Computed values

crystal, symmetry, system, method, remark, result
corundum (aluminum(III) oxide), -, "germanium–hydrogen defect pair (Ge_Al–H_i), charge +1, spin 1/2, about C1 symmetry, nucleus: O with 3 Al at 1.84 to 1.96 Å and 1 Ge at 1.94 Å, 1.94 Å from the atom with the most spin", DFT-HSE06, this charge is never the stable one, integrated p spin density inside the atomic PAW sphere 0.097 electrons
amorphous Ta2O5 film surface with an areal OH density of 4.7/nm², -, "reaction MoCl5 → MoCl4* + Cl* at a full inhibitor layer of (dimethylamino)trimethylsilane (bound by SiMe3(NMe2) + H* → SiC3H9* + C2H7N; 3.9 per nm²), less one molecule per cell,, supercell area 1.27 nm², p_gas = 10 Pa", transition-state theory on HSE06-D3(BJ)//r2SCAN+rVV10, "not checked against measurements; a higher saddle may lie on the way; a product has no bond to the surface, and might desorb; an unconfirmed saddle; one patch of a glass that a learned potential made; the slab has a lower form; with estimated vibrations", log10(k_rev/s⁻¹) at 400 °C 3.2
MgO, Fm-3m, Bi on Mg's site, DFT-HSE06, -, "nearest-neighbour distance d_NN of Bi (neighbour: O), charge +3 2.07 Å; Δr(Bi) from the lattice site, q = +3 0.00 Å; nearest-neighbour distance d_NN of Bi (neighbour: O), charge +2 2.17 Å; Δr(Bi) from the lattice site, q = +2 0.01 Å; nearest-neighbour distance d_NN of Bi (neighbour: O), charge +1 2.26 Å; Δr(Bi) from the lattice site, q = +1 0.00 Å"
Si–Si oxidation reaction between the HO2⁻ anion and the Si(OH)F2–SiH3 molecular cluster model of silicon in water, -, "1 M etchant, +3 explicit H2O, multi-step oxidation", ωB97M-V/SMD//B3LYP-D4, this method missed its lab check, gas-phase electronic contribution to the activation free energy at 25 °C 34.2 kJ mol⁻¹; continuum solvation contribution to ΔG‡ at 25 °C 11.0 kJ mol⁻¹; zero-point correction to the Gibbs free energy barrier at 25 °C -14.5 kJ mol⁻¹; ΔH_therm contribution to ΔG‡(25 °C) -2.7 kJ mol⁻¹; −TΔS contribution to ΔG‡ at 25 °C 6.9 kJ mol⁻¹